DFT results

[RPBE//rev-vdW-DF2] reaction Al(CH3)(Cp)* → Al(Cp)* + CH3* on Al-terminated D023-ZrAl3(110) (remark: this method puts whole depositions too far uphill): ΔE of reaction with adsorbates at infinite separation = -0.32 eV
[r²SCAN+rVV10] RuAl(110) with 1.0 Cl per nm² on its terrace, etch step *RuCl3 + *Cl → RuCl4(g) (the Ru is an adatom, and takes Cl from the terrace), 1.00 nm² supercell (remark: not checked against measurements; r2SCAN+rVV10's magnetism here may be an artefact): reaction energy to the adsorbed product in its lowest form found = -0.40 eV
[HSE06 on r²SCAN geometries] indium zinc oxide (amorphous, 5 In per 1 Zn), O atom (bonded to 4 In; 1.80 Å from the defect) at an O vacancy holding one H (charge -1; as H on metal; the missing O was bonded to 3 In; nearest metals In at 1.8 Å, In at 2.1 Å, In at 2.4 Å, In at 3.4 Å and In at 3.6 Å) (remark: such values missed their lab check; a learned potential made the glass; it may ionize in a larger cell; metals trap two of the electrons, and in HSE06 such forms are almost never as stable as charge +1; the sign means little, as η is near 1): ¹⁷O QCC (C_Q) = -3.43 MHz
[DD-PBE0 on HSE06 geometries] corundum (Al2O3), Rh dopant on an Al site, charge -2, spin 1, about C3 symmetry, nucleus: Rh with 6 O at 2.13 to 2.27 Å, part of the defect and with the most spin (remark: transition-metal guests' couplings missed their lab check; the orbital term is left out, and may be large): A_iso(¹⁰³Rh) = 75.8 MHz, anisotropic ¹⁰³Rh hyperfine constant b (A∥ = a + 2b) = 1.47 MHz
[HSE] InN, Mn interstitial defect (remark: this charge state isn't settled): Mn–N nearest-neighbour bond length for charge +2 = 2.07 Å
[r²SCAN ΔSCF] Si, Y interstitial defect, charge +3, atom: Y with 10 Si at 2.60 to 2.86 Å, part of the defect (remark: such values missed their lab check, which had only other elements; one k-point can split like atoms by about 0.3 eV): initial-state term of ΔEB(Y 3d) (reference: Y on the Si site, defect charge -1) = 0.43 eV
[transition-state theory on HSE06-D3(BJ)//r²SCAN+rVV10] H-Ge(111) surface with each top Ge atom singly terminated, etch step (*Ge)Ge(OH)3 + HF(g) → *GeH + GeF(OH)3(g) (HF breaking the last Ge-Ge back bond; once the site has reacted with 2 H2O), cell area 1.25 nm² (remark: r2SCAN+rVV10 missed its lab check on barriers): common logarithm of the rate in s⁻¹ per empty site for crossing the barrier from the gas at 1 Torr and 25 °C = -23.5, common logarithm of the rate in s⁻¹ per empty site for crossing the barrier from the gas at 1 Torr and 250 °C = -12.4, common logarithm of the rate in s⁻¹ per empty site for crossing the barrier from the gas at 1 Torr and 600 °C = -6.4, base-10 logarithm of the first-order rate constant in s⁻¹ for reaction of the adsorbed reactant at 25 °C = -21.1, base-10 logarithm of the first-order rate constant in s⁻¹ for reaction of the adsorbed reactant at 250 °C = -6.7, base-10 logarithm of the first-order rate constant in s⁻¹ for reaction of the adsorbed reactant at 600 °C = 1.0
[HSE06 on r²SCAN geometries] InAlP2 (P-4m2) with C on 3.12% of the P sites (6.8×10²⁰ cm⁻³), ordered alloy, periodic array of neutral dopants, at the undoped r2SCAN lattice, no spin-orbit coupling (remark: this method missed its lab check): hole optical mass = 0.636 mₑ, unscreened plasma frequency = 1.21 eV
[r²SCAN + defect scattering theory] LaSi2 [I41/amd], interstitial O next to a vacancy of Si (remark: not checked against measurements): orientationally averaged specific residual resistivity (dilute limit) = 30.5 μΩ cm per at.%, dρ_0,a/dc (c → 0) = 29.9 μΩ cm per at.%, out-of-plane (c-axis) residual resistivity per at.%, dilute limit = 31.6 μΩ cm per at.%
[RPBE at r²SCAN's lattice] bixbyite Y2O3, N dopant on an O site, charge +4, C1 symmetry, local vibrational mode: the highest of 3 (remark: its lab check passed, but had no case like this): harmonic vibrational frequency = 1042 cm^-1
[ωB97M-V/SMD//B3LYP-D4] first transition state in the aqueous cleavage of the Zr-O bond of Zr(OSiH3)2(OH)-OSiH3 (a cluster model of a silicate of Zr) by H3PO4, 3 further explicit waters, etchant at 1 mol/L, a path on which the metal first binds the new group; at this point: Zr-O forms: bond order (Wiberg) of the Zr–O linkage to the departing fragment = 0.87, IAO partial charge of the central Zr = 1.75 e, partial charge on the leaving oxygen from intrinsic atomic orbital analysis = -0.91 e, Wiberg index for the partially formed Zr-O bond = 0.12
[r²SCAN on HSE06 geometries] baddeleyite (ZrO2), Se dopant on an O site, charge -1, spin 1/2, on the O site with 3 Zr at a mean 2.09 Å, about C1 symmetry, nucleus: O with 4 Zr at 2.14 to 2.28 Å, 2.14 Å from the atom with the most spin: ¹⁷O nuclear quadrupole coupling e²Qq/h = -0.40 MHz, Voronoi spin population of the atom = 0.063 electrons
[DD-PBE0 on HSE06 geometries] hexagonal La2O3 [P-3m1], Mn on La's site, charge +2, spin 1, about C3v symmetry, nucleus: Mn with 4 O at 1.68 to 1.73 Å, part of the defect and with the most spin: Voronoi spin population of the atom = 1.813 electrons
[GGA-PBEsol] polar orthorhombic (Pca21) HfO2 with Ba on 3.12% of the cation sites and Nb on 6.25% of the cation sites, zero stress, single Hf29Nb2BaO64 SQS, homogeneous polarization switching via Pbcm, O ions crossing the cation planes (remark: the same calculation in r2SCAN+rVV10 missed its lab check; real films switch at far lower fields): intrinsic coercive field for forward switching, from the steepest slope of the energy path = 17.4 MV/cm, intrinsic coercive field from the maximum slope of the switching path, backward = 18.5 MV/cm
[PBEsol ΔSCF on HSE06 geometries] Al2O3/Al0.25Ga0.75N(0001), N atom (bonded to 1 H at 1.01 Å, 1 Al at 1.90 Å and 2 Ga at 1.97 Å; bonded to the added H; 6.4 Å into the Al0.25Ga0.75N from the interface at the N face (000-1) of Al0.25Ga0.75N) at interstitial H (charge +1; 5.4 Å into the Al0.25Ga0.75N from the interface at the N face (000-1) of Al0.25Ga0.75N) in a stack (remark: atoms' shifts narrowly missed their lab check; one small model of the interface; the glass has partly ordered): N 1s core-level shift (CLS) referenced to the same atom in the defect-free cell = 1.20 eV, initial-state term of ΔEB(N 1s) relative to the same atom in the defect-free model = 0.83 eV, contribution of final-state screening to the nitrogen 1s XPS shift compared with the same atom without the defect = 0.37 eV
[HSE06 on r²SCAN geometries] gallium zinc oxide (amorphous, 5 Ga per 1 Zn), O atom (bonded to 3 Ga; 3.39 Å from the defect) at interstitial H (charge +1; as a hydroxyl; nearest metals Ga at 2.3 Å, Ga at 2.4 Å, Ga at 2.5 Å, Ga at 2.6 Å and Ga at 3.4 Å) (remark: such values missed their lab check; a learned potential made the glass; includes a lasting rearrangement of the glass): ¹⁷O QCC (C_Q) = 5.91 MHz
[r²SCAN+rVV10] β-Si3N4(0001) with 6.0 NH2 and 6.0 NH per nm², band of the antisymmetric C-H stretch of CH3 bonded to C (4 modes per cell) at the reacting site before the step N-Hf(NH2)(NEtMe)2* + NH3 → N-Hf(NH2)2(NEtMe)* + HNEtMe (earlier: Hf(NEtMe)4 binds at N-H and loses NEtMe as HNEtMe, then NH3 replaces the grafted group's NEtMe with NH2, releasing HNEtMe), 1.5 nm² cell (remark: such values missed their lab check in r2SCAN+rVV10): harmonic wave number of the lowest-energy mode in the band = 3070 cm^-1, ν̃_harm of the band's highest-wavenumber component = 3091 cm^-1, harmonic vibrational wavenumber for light polarised along the surface normal = 3086 cm^-1, infrared absorption wavenumber (harmonic approx., in-plane field) = 3074 cm^-1
[LAK on r²SCAN geometries] amorphous InGaZnO4 (a-InGaZnO4), H atom (neighbours Zn at 1.65 Å (which has 3 O), Ga at 1.73 Å (3 O); nearest O at 2.48 and 2.84 Å) at an O vacancy holding one H (charge 0; as H on metal; the missing O was bonded to 2 Ga and 1 Zn; nearest metals Ga at 1.7 Å, Ga at 1.8 Å, Zn at 2.0 Å, Zn at 3.8 Å and In at 3.8 Å) (remark: a learned potential made the glass; it may ionize in a larger cell; this form is never the stable one in HSE06): s-channel spin population in the atom's projector augmented-wave sphere = 0.060 electrons
[rev-vdW-DF2] SiH2I adsorbed on Si-terminated NbSi2(10-12) precovered with 6.5 Br per nm², 1.53 nm² cell (remark: the surface itself rearranges; the layer rearranges into a higher form than its reference, and a lower one may exist): minimum Si(ads)-Si(surf) bond distance = 2.37 Å, longest intra-adsorbate Si-H bond length = 1.50 Å, Si–I bond length in the adsorbate = 2.48 Å
[GGA-PBEsol] hydroxylated monoclinic HfO2(001), with 7.6 bridging OH per nm², band of the bend of OH bonded to two Hf (mixed with the antisymmetric Hf-O stretch of O bonded to three Hf; the 4th highest in wavenumber of 4 such; one mode per cell) at the reacting site after the step O-H* + O-HfCl3* → (O)2HfCl2* + HCl (earlier: HfCl4 binds at O-H and loses Cl as HCl; one surface proton had also moved), 1.1 nm² cell (remark: such values missed their lab check in r2SCAN+rVV10; the product may have lower forms): harmonic frequency = 730 cm^-1
[r²SCAN with HSE06 band edges] zircon-type HfSiO4, Ta dopant on a Si site (remark: spin-orbit coupling matters here, and is left out; less sure for a partly filled d or f shell; the host's gap may be too narrow; this method missed its lab check): (1+/0) CTL above the VBM = 5.20 eV, (1+/0) CTL below the CBM = 2.05 eV, (0/2−) CTL above the VBM = 6.26 eV, (0/2−) CTL below the CBM = 0.98 eV
[optB86b-vdW on r²SCAN geometries] V2N [P-31m], Na diffusion by exchange with a vacancy, V-site substitutional–vacancy pair, vacancy also on the V site (remark: the same calculation in r2SCAN missed its lab check): Ea for diffusion at constant cv = 2.30 eV
[LAK on r²SCAN geometries] amorphous Ga2O3 (a-Ga2O3), Ga atom (bonded to 4 O; to 5 O without the defect; 3.41 Å from the defect) at interstitial H (charge -1; as H on metal; nearest metals Ga at 1.6 Å, Ga at 1.9 Å, Ga at 2.9 Å, Ga at 3.0 Å and Ga at 3.4 Å) (remark: such values missed their lab check; a learned potential made the glass; usually not the lowest form at this charge; includes a lasting rearrangement of the glass): ⁷¹Ga QCC (C_Q) = 17.0 MHz
[ωB97M-V/SMD//B3LYP-D4] acid hydrolysis of the Si–Br bond in Si(SiH3)3–Br (a cluster model of halogen-etched silicon) by H3O⁺ in aqueous solution, no extra explicit waters, [etchant] = 1 mol/L, direct path with no adduct formed (remark: this method missed its lab check; with so few waters the barrier may be far off): activation free energy at 25 °C (largest rise from the reactants or any earlier minimum) = 198.7 kJ/mol, common logarithm of the transition-state theory (TST) rate per bond per second in 1 molar etchant at 25 °C = -22.0, Eyring log(k2/M⁻¹ s⁻¹) per bond at 25 °C and infinite dilution = -22.0